non-spin-polarized r2SCAN+rVV10//rev-vdW-DF2 in VASP gives the reaction AlH2(N(CH3)2)* → AlH(N(CH3)2)* + H* on Ni2Al3(10-11) (remark: the same calculation in rev-vdW-DF2 missed its lab check; these minima needn't be the lowest) an E<sub>a</sub>,fwd (from the adjacent pre-TS minimum) of 0.276 eV and an E<sub>TS</sub> − E(local minimum just after the TS) of 0.157 eV. non-spin-polarized r2SCAN+rVV10//rev-vdW-DF2 in VASP gives the loss of one H atom from adsorbed CH<sub>2</sub>C(OH)CHCO to the Rh(100) surface, leaving CH<sub>2</sub>C(O)CHCO* and H* (remark: the same calculation in rev-vdW-DF2 missed its lab check; these minima needn't be the lowest) an E<sub>a</sub>,fwd (from the adjacent pre-TS minimum) of 0.496 eV and an E<sub>TS</sub> − E(local minimum just after the TS) of 1.153 eV.